Calculated properties

| Crystal | Space group | Case | Functional | Result |
|---|---|---|---|---|
| YIr3P | I4mm, No. 107 | (110) slab | r2SCAN | workfunction 4.27 eV |
| Ta2Ru6B | Fm-3m, No. 225 | - | r2SCAN | shear modulus μ 149 GPa; E 383 GPa |
| KAg3S2 | Fd-3m, No. 227 | - | r2SCAN+rVV10 | ρ_calc 5.24 g/cm3; energy above the convex hull of competing phases 21 meV atom⁻¹; cohesive energy (E_coh) 3.24 eV per atom |
| cubic barium zirconate | Pm-3m, No. 221 | - | G0W0 from r2SCAN (with r2SCAN's spin-orbit coupling added) | minimum vertical band gap from one-shot GW with spin-orbit coupling 5.40 eV; theoretical Eg,dir − Eg (G0W0+SOC) 0.28 eV |
| CaCd4Te5 | I-4m2, No. 119 | - | HSE06 | theoretical direct band gap 1.87 eV |
| NbIr2 | I41/amd | - | r2SCAN | ρ_calc 17.34 g/cm3; energy above the convex hull of competing phases 14 meV atom⁻¹; cohesive energy (E_coh) 7.53 eV per atom; N(EF) 0.53 per eV per atom |
| Cd4BeIn2Te8 | I-4m2, No. 119 | - | r2SCAN+rVV10 | ρ_calc 5.75 g/cm3; energy above the convex hull of competing phases 26 meV atom⁻¹; cohesive energy (E_coh) 2.77 eV per atom |
| CuBe2GaTe4 | I-4, No. 82 | - | HSE06 | theoretical direct band gap 1.86 eV |